Computed values

Formula & System & Method & Remark & Result \\
\hline
OH-terminated amorphous SiO$_{2}$ (4.1 OH nm⁻²) & reaction [C6H5O3P]H* + MoCl5 → [C6H5O3P]MoCl4* + HCl at a full inhibitor layer of phenylphosphonic acid (bound by PhPO3H2 + OH* → PC6H6O3* + H2O; 3.4 per nm²), 1.45 nm² supercell, gas pressure 10 Pa & transition-state theory on r²SCAN+rVV10 & not checked against measurements; from a constrained structure, not a true saddle; one patch of a glass that a learned potential made; the products lie above the transition state; the slab has a lower form; with estimated vibrations & Arrhenius activation energy of the reaction from the adsorbed state (400 °C) 0.52 eV; log10 of the prefactor of the reaction from the adsorbed state in s⁻¹ (400 °C) 12.2; log10 of the rate constant of the reaction from the adsorbed state in s⁻¹ (400 °C) 8.3; log10 of the reaction probability per collision (400 °C) -8.1 \\
OH-terminated amorphous Al$_{2}$O$_{3}$ (7.2 OH nm⁻²) & reaction [C5H9O2]* + Mo(CO)6 → [C5H9O2]Mo(CO)5* + CO at a full inhibitor layer of pivalic acid (bound by tBuCOOH + OH* → C5H9O2* + H2O; 3.6 per nm²), less one molecule per cell,, 1.11 nm² supercell, gas pressure 10 Pa & transition-state theory on optB88-vdW//r²SCAN+rVV10 & not checked against measurements; one patch of a glass that a learned potential made; the slab has a lower form; with estimated vibrations & Arrhenius activation energy of the reaction from the adsorbed state (250 °C) 1.74 eV; log10 of the rate constant of the reaction from the adsorbed state in s⁻¹ (250 °C) -4.5; log10 of the reverse rate constant in s⁻¹ (250 °C) 7.9; Arrhenius activation energy of desorption of the gaseous product (250 °C) 0.36 eV; log10 of the rate constant of desorption of the gaseous product in s⁻¹ (250 °C) 12.2; log10 of the reaction probability per collision (250 °C) -15.2 \\
amorphous HfO2 with 6.7 OH per nm² & reaction O-H* + Hf(MeCp)2Me2 → O-Hf(MeCp)2Me* + CH4 (Hf(MeCp)2Me2 = dimethylbis(methylcyclopentadienyl)hafnium) at a full inhibitor layer of (dimethylamino)trimethylsilane (bound by SiMe3(NMe2) + H* → SiC3H9* + C2H7N; 2.5 per nm²), 1.19 nm² cell, gas at 10 Pa & transition-state theory on HSE06-D3(BJ)//r²SCAN+rVV10 & not checked against measurements; a surface atom is drawn up, over an unknown barrier; an unconfirmed saddle; one patch of a glass that a learned potential made; with estimated vibrations & Arrhenius activation energy of the reaction from the adsorbed state (250 °C) 2.42 eV; log10 of the rate constant of the reaction from the adsorbed state in s⁻¹ (250 °C) -12.0; log10 of the reverse rate constant in s⁻¹ (250 °C) -15.9; log10 of the reaction probability per collision (250 °C) -22.9 \\
hydroxylated monoclinic ZrO$_{2}$($\bar{1}$11) with 4.5 bridging OH nm⁻² & reaction O-H* + MoO2Cl2 → O-MoO2Cl* + HCl, 1.33 nm² supercell, gas pressure 10 Pa & transition-state theory on optB88-vdW//r²SCAN+rVV10 & r2SCAN+rVV10 missed its lab check on sticking probabilities; a higher saddle may lie on the way; includes a rearrangement of the surface; the saddle covers only part of the step & Arrhenius activation energy of the reaction from the adsorbed state (250 °C) 0.52 eV; log10 of the rate constant of the reaction from the adsorbed state in s⁻¹ (250 °C) 7.3 \\